Q: What does DFT-PBEsol give for cubic LaScCu2 (Fm-3m, No. 225) (remark: doubtful)?
A: The mean Fermi velocity is 2.916 10⁵ m/s.

Q: What does DFT-PBEsol give for kotulskite (PdTe) (P6_3/mmc, No. 194) (+2.4% [1-100] uniaxial strain, lateral dimensions fixed) (remark: doubtful)?
A: The mean Fermi velocity is 5.777 10⁵ m/s.

Q: What does revTPSS give for L10 AuCu (P4/mmm) (-1.6% uniaxial strain along [001]) (remark: doubtful)?
A: The mean Fermi velocity is 9.509 10⁵ m/s.

Task: estimate the DFT (LDA) result for cubic TiAu2Al (Fm-3m, No. 225).
Answer: mean Fermi velocity 4.282 10⁵ m/s

Q: What does DFT-PBEsol give for L12 Pd3Cu (remark: doubtful)?
A: The mean Fermi velocity is 3.234 10⁵ m/s.

Task: estimate the rVV10 result for Sr2GaAl (R3m) (remark: doubtful).
Answer: mean Fermi velocity 3.053 10⁵ m/s

Task: estimate the r2SCAN+D3(BJ) result for cubic Ag3Cu (Pm-3m, No. 221) (remark: doubtful).
Answer: mean Fermi velocity 10.47 10⁵ m/s

Task: estimate the DFT-HSE06 result for tetragonal MoNi2Ga (P4/mmm, No. 123) (remark: doubtful).
Answer: mean Fermi velocity 5.306 10⁵ m/s